rev-vdW-DF2//r2SCAN+rVV10 predicts that initially unpassivated ZrN(100) with iodine adsorbed to an areal density of 7.2 atoms/nm² (0.84 nm² supercell) has a work function (WF) of 5.08 eV and a modification-induced work function change, ΔΦ of 2.35 eV.

r²SCAN gives an O atom (bonded to 1 Ga and 3 Zn; 2.45 Å from the defect) at an O vacancy holding two H (charge 0; as two H on metals; the missing O was bonded to 2 In and 2 Zn; nearest metals In at 2.0 Å, Zn at 2.1 Å, Zn at 2.2 Å, In at 2.9 Å and Ga at 3.1 Å) in amorphous indium gallium zinc oxide with an atomic ratio of In:Ga:Zn = 1:1:4 (remark: such values missed their lab check; a learned potential made the glass; the sign means little, as η is near 1) a ¹⁷O C_Q of 3.88 MHz and an electric-field-gradient (EFG) asymmetry η of 0.95.

r²SCAN gives a suspended 0.97 nm diameter [110]-oriented nanowire of OsSi (space group Pm-3m, No. 221) (24-atom Os12Si12 repeat unit, axial transport at 300 K) (remark: not checked against measurements) a ballistic conductance for a Fermi level shift of -0.2 eV of 6.43 G₀, a ballistic conductance for a Fermi level shift of -0.1 eV of 6.94 G₀, a ballistic conductance for a Fermi level shift of +0.1 eV of 6.86 G₀ and a ballistic conductance for a Fermi level shift of +0.2 eV of 6.26 G₀.

ωB97M-V/C-PCM//B3LYP-D4 gives the Si–H bond-breaking reaction of Si(OSiH3)(SiH3)2–H, a cluster model for native SiO_x on Si, with NH2O⁻(aq) (1 M etchant, 3 more waters treated explicitly, associative channel, distinct from the lowest-lying path found) (remark: this method missed its lab check) a Gibbs free energy barrier at 25 °C (largest rise from the reactants or any preceding minimum) of 68.1 kJ/mol.